At the r2SCAN+rVV10 level, Si(100)-p(2×2) + 10.2 Br/nm², adsorbed on the bare buckled-dimer surface (surface area of 1.18 nm² per cell) (remark: a rebuilt layer, which a real surface needn't reach; this method missed its lab check on level shifts) shows a vacuum potential energy step change from the unmodified surface, relative to the deep-slab potential of 0.53 eV.
According to r2SCAN+rVV10, the clean (110) surface of rutile-phase TiO₂ following HBr adsorption to a coverage of 7.8 molecules/nm² (surface area of 1.15 nm² per cell) (remark: sensitive to the slab's thickness) has a vacuum potential energy step change from the unmodified surface, relative to the deep-slab potential of 1.13 eV.
According to RPBE//r2SCAN+rVV10, initially clean m-HfO₂(001) after O → 2 F exchange at 5.7 O/nm² (rearranged structure) (surface area of 1.05 nm² per cell) has a vacuum potential energy step change from the unmodified surface, relative to the deep-slab potential of 0.68 eV.
At the r2SCAN+rVV10 level, the (111) surface of cubic bixbyite In₂O₃, initially clean, following adsorption of 10.1 HBr nm⁻² (surface area of 1.78 nm² per cell) (remark: a rebuilt layer, which a real surface needn't reach) shows a vacuum potential energy step change from the unmodified surface, relative to the deep-slab potential of 1.67 eV.
According to RPBE//r2SCAN+rVV10, a restructured amorphous Al₂O₃ surface bearing OH groups following uptake of 3.6 HCl per nm² (surface area of 1.11 nm² per cell) (remark: a rebuilt layer, which a real surface needn't reach; one patch of a glass that a learned potential made) has a vacuum potential energy step change from the unmodified surface, relative to the deep-slab potential of 1.91 eV.
According to RPBE//r2SCAN+rVV10, initially unpassivated AlN(101̄0) with hydrogen adsorbed to an areal density of 2.2 atoms/nm² (surface area of 0.93 nm² per cell) has a vacuum potential energy step change from the unmodified surface, relative to the deep-slab potential of 0.23 eV.
According to rev-vdW-DF2//r2SCAN+rVV10, initially bare wurtzite ZnO(10-10), after adsorbing 4.5 HF per nm² (1.34 nm² cell) (remark: a rebuilt layer, which a real surface needn't reach) has a vacuum potential energy step change from the unmodified surface, relative to the deep-slab potential of 0.77 eV.
According to RPBE//r2SCAN+rVV10, a rearranged form of amorphous Si3N4 with F and NH, after replacing 1.7 N per nm² by 3 F each (surface area of 1.16 nm² per cell) (remark: a rebuilt layer, which a real surface needn't reach; one patch of a glass that a learned potential made) has a vacuum potential energy step change from the unmodified surface, relative to the deep-slab potential of 0.01 eV.